monoclinic ZnBeAlF7 (P21/m), element: Zn, temperature: 600, vacancies: 2; PET-MAD, by classical dynamics (remark: an upper limit); log₁₀ D*(Zn) (value or upper bound, 600 K, 2% Zn vacancies, uMLIP MD): -7.20 cm²/s; base-10 logarithm of the zinc ion conductivity (or its upper limit) at 600 K with 2% vacancies on the zinc sublattice from molecular dynamics using a universal machine-learning potential: -2.18 S/cm